Calculated properties

SCAN predicts that Hf$_2$ZrTiO$_8$ (I$\bar{4}$, #82) has an energy of formation of -3.74 eV per atom.

DFT (PBEsol) predicts that Zr$_3$RhCu$_2$ (Cmmm, #65) has an energy of formation of -0.35 eV per atom.

SevenNet-l3i5 (machine-learned potential) gives BaSrZr$_2$O$_6$ (R3m, #160) an energy of formation of -3.21 eV per atom.

r2SCAN meta-GGA gives KInTe$_2$ (I4/mcm, #140) an energy of formation of -0.89 eV per atom.